Calculated properties

- Ca2 N2 Zn1(101) slab (No. 139), Ca termination above N, from the bulk band edges: DFT-r2SCAN electron affinity χ 1.05 eV
- Be1 Cd4 Se5 (No. 82), cadmium vacancy: r2SCAN+rVV10 with HSE06 band edges (remark: further charges may be stable) emission FWHM at 300 K for electron capture in charge state -1 0.40 eV
- HfZrO4 (Pc), Al on Zr's site next to Mg on Hf's site, an ordered alloy: DFT-HSE06 (remark: the host may rearrange around Al_Zr–Mg_Hf(0); Al_Zr–Mg_Hf can rearrange into a lower defect; the host may rearrange around Mg_Hf(0)) complex binding energy (energy released on pairing) for neutral pair from neutral constituents 1.34 eV
- HfBi2 (Fmmm): r2SCAN+rVV10 heat of formation -0.16 eV atom⁻¹
- Cu2GaBS4 (I-4), Be on B's site: r2SCAN with HSE06 band edges charge-state transition level (0/-) referenced to the VBM 0.09 eV, charge-state transition level (0/-) under the CBM 2.99 eV
- wurtz-stannite Cu2FeSiS4(120) slab, CuS termination above SiS and CuS: DFT-r2SCAN magnetic moment within the atomic spheres of the uppermost Fe atoms 2.93 μ_B
- As2 Zn1 (No. 14), tellurium incorporated on the arsenic sublattice, 4e site (0.39, 0.58, 0.72): r2SCAN with HSE06 band edges charge-state transition level (+/0) referenced to the VBM 0.56 eV, charge-state transition level (+/0) under the CBM 0.35 eV, charge-state transition level (0/-) referenced to the VBM 0.78 eV, charge-state transition level (0/-) under the CBM 0.13 eV
- Fe1 O6 Pd1 Te1(110) slab (No. 102), half a plane of O termination above 2 O and, on the other side, half a plane of O termination above 3 O: DFT-r2SCAN surface energy averaged over both terminations 0.81 J/m², bulk CBM minus lowest unoccupied surface-state energy 0.19 eV, tensile surface stress averaged over both faces and all in-plane directions 2.1 N/m
- Cd1 Cu2 S2 Se2 Si1 (No. 5), fluorine incorporated on the sulfur sublattice: r2SCAN with HSE06 band edges charge-state transition level (+/-) referenced to the VBM 1.58 eV, charge-state transition level (+/-) under the CBM 0.28 eV
- Cu1 Ge1 S7 Y3 (No. 173), magnesium incorporated on the copper sublattice: r2SCAN with HSE06 band edges charge-state transition level (+/-) referenced to the VBM 2.48 eV, charge-state transition level (+/-) under the CBM 0.38 eV
- Sr6ZrO8 (Fm-3m), Sr migration by the vacancy mechanism, charge: 2, path: the easiest: r2SCAN on a learned potential's paths barrier height for migration 1.04 eV
- SrCu2S2 (Pnma), (100) surface, ending in half a plane of Sr over S, from the bulk band edges: DFT-HSE06 ionization potential (IP) 3.93 eV